First-principles data

Task: estimate the r2SCAN+rVV10 result for diethylzinc adsorbed on a full inhibitor layer of butanethiol (bound by BuSH → C4H9S* + ½ H2; 5.6 per nm²) on TiN (100), bare (1.78 nm² cell) (remark: its electronic state is in doubt; the reference layer relaxed to a lower form).
Answer: minimum interatomic distance between Zn of the adsorbed molecule and H of the inhibitor layer 2.52 angstrom, height of the precursor's Zn relative to the undisturbed layer's topmost non-H atom 2.5 angstrom and net molecular charge in the adsorbed state (Bader partitioning) 0.00 e